Task: estimate the PET-OMat-S (machine-learned potential) result for PtPd₃Co₄ [I4/mmm, #139].
Answer: B0 154 GPa

Task: estimate the SevenNet-0 (machine-learned potential) result for InAlPAs [P3m1].
Answer: B0 65 GPa

Task: estimate the rVV10 result for C8H24Al2N2 [P21/c].
Answer: B0 10 GPa

Q: What does SevenNet-l3i5 (machine-learned potential) give for CaZnGe [P6₃/mmc, #194]?
A: The B0 is 52 GPa.

Q: What does PET-OMat-S (machine-learned potential) give for Mo₂Co₃Si [P6₃/mmc, #194] (using the Mn₂Co₃Si cell parameters)?
A: The B0 is 244 GPa.

Task: estimate the PBEsol result for PbCdSnTe₃ [P3m1, #156].
Answer: B0 49 GPa

Task: estimate the PBEsol result for La₂PdNiPb₂ [P6̄m2, #187].
Answer: B0 73 GPa

Q: What does PET-OMat-S (machine-learned potential) give for NiCo₄Ga₃ [P4/mmm, #123]?
A: The B0 is 172 GPa.

Q: What does PBEsol give for MnFeF₆ [R3̄, #148] (using the MnNiF₆ cell parameters)?
A: The B0 is 36 GPa.

Task: estimate the PBEsol result for Ta₄IrZn₃ [Pmmm, #47].
Answer: B0 199 GPa

Task: estimate the PBEsol result for Ba₅As₂OSe [P4/mmm, #123] (using the Ba₅Sb₂OSe cell parameters).
Answer: B0 29 GPa

Task: estimate the PET-MAD-S 1.6 (machine-learned potential) result for LiTaTe₂ [P6₃/mmc, #194].
Answer: B0 53 GPa